DFT results

| Compound | System | Functional | Remark | Total spin magnetisation in charge state -1 [μB] | Distance from the F atom to its nearest bonded neighbor, Si, in the -1 charge state [Å] | Partial charge of the fluorine atom from intrinsic atomic orbitals, charge state -1 [e] | Largest Hirshfeld-projected spin on any one atom, an N atom, charge state -1 [μB] |
|---|---|---|---|---|---|---|---|
| N dangling bond (two Si back-bonds) carrying added F in the interface region of Si3N4 on polar Al0.25Ga0.75N | depth 4.6 Å in a-Si3N4 from interface 2 with the N face (000-1) of Al0.25Ga0.75N | DFT-HSE06 | one site in one model; the passivant doesn't stay bonded at the defect; the defect moves or rebonds away from this site | 1 | 1.730 | -0.54 | 0.69 |